Simulation summary

Nb3Pd (space group Pm-3n), neutral Nb vacancy, 32-atom cell, Nb-rich
functional: DFT (r2SCAN)
defect formation energy: 2.45 eV

niobium disilicide (space group P3₁12), neutral Nᵢ, 27-atom host supercell, Si-rich regime
functional: MACE-MPA-0 (machine-learned potential)
defect formation energy: 1.26 eV